With r2SCAN+rVV10, we obtain for Th(NH₂)N (space group P2₁, monoclinic) a volumetric mass density of 7.87 g/cm3, an energy above the convex hull of competing phases of -10 meV per atom and a cohesive energy (E_coh) of 5.21 eV per atom. When Th(NH2)N (R-3m) is measured, the density is 7.01 g/cm³ (powder, X-ray density).
With r2SCAN, we obtain for ordered PdSn₀.₅Ge₀.₅ (space group P2₁/m, monoclinic) a volumetric mass density of 9.37 g/cm3, an energy above the convex hull of competing phases of 16 meV per atom, a cohesive energy (E_coh) of 4.28 eV per atom and a total density of states (TDOS) at EF of 0.30 per eV per atom.
With r2SCAN, we obtain for Fe2P-type Pd₂Ge a volumetric mass density of 10.50 g/cm3, an energy above the convex hull of competing phases of -77 meV per atom, a cohesive energy (E_coh) of 4.55 eV per atom and a total density of states (TDOS) at EF of 0.21 per eV per atom. In the lab, it shows a density of 10.69 g/cm³ (Fe2P type, X-ray density).
Calculations on cadmium pyroborate (space group P-1, triclinic) with r2SCAN yield a volumetric mass density of 5.14 g/cm3, an energy above the convex hull of competing phases of -3 meV per atom and a cohesive energy (E_coh) of 5.25 eV per atom.
With r2SCAN+rVV10, we obtain for GdSAt (space group Pmmn) a volumetric mass density of 6.07 g/cm3 and an energy above the convex hull of competing phases of 24 meV per atom.
With r2SCAN+rVV10, we obtain for PdTlPb (space group F-43m, cubic) a volumetric mass density of 11.79 g/cm3, a cohesive energy (E_coh) of 3.47 eV per atom and a total density of states (TDOS) at EF of 0.395 per eV per atom.
Calculations on ZrIr₃B₄ (space group P6₃/m, hexagonal) with PBEsol yield a volumetric mass density of 13.65 g/cm3 and a total density of states (TDOS) at EF of 0.35 per eV per atom.
Calculations on beryllium orthosilicate (space group I-42d, tetragonal) with r2SCAN yield a volumetric mass density of 3.22 g/cm3, an energy above the convex hull of competing phases of 75 meV per atom and a cohesive energy (E_coh) of 6.31 eV per atom. Measurements on Be2SiO4 (phenakite, R-3) find a density of 3 g/cm³ (natural, approximate).
Calculations on ordered MgTe₀.₇₅Se₀.₂₅ (space group P-4m2, tetragonal) with r2SCAN+rVV10 yield a volumetric mass density of 3.70 g/cm3, an energy above the convex hull of competing phases of 19 meV per atom and a cohesive energy (E_coh) of 3.31 eV per atom.
Calculations on NiAl₁₂ (space group I4/mmm, tetragonal) with r2SCAN yield a volumetric mass density of 3.20 g/cm3, a cohesive energy (E_coh) of 3.77 eV per atom and a total density of states (TDOS) at EF of 0.351 per eV per atom.
Calculations on NaAsSeS (space group Cc, monoclinic) with r2SCAN+rVV10 yield a volumetric mass density of 3.58 g/cm3, an energy above the convex hull of competing phases of -15 meV per atom and a cohesive energy (E_coh) of 3.19 eV per atom.
With r2SCAN, we obtain for L11 PtCu (space group R-3m) a volumetric mass density of 15.77 g/cm3, an energy above the convex hull of competing phases of -24 meV per atom, a cohesive energy (E_coh) of 4.97 eV per atom and a total density of states (TDOS) at EF of 0.38 per eV per atom. When PtCu (hongshiite, R-3m) is measured, the density is 15.75 g/cm³.